TaRh4Al5 (P4/mmm) by LDA → E_f -0.93 eV per atom
Zr3S2Se2Te2 (P-3m1), P-3m1 order with 17% unlike pairs by TM (remark: doubtful: it includes the strain energy of another functional's geometry) → E_f -1.33 eV per atom
Ag₂CdS₂SeSnTe (Cm) by r2SCAN → E_f -0.38 eV per atom
Sc3Cu (Cmcm) by PET-OMat-S (machine-learned potential) → E_f -0.11 eV per atom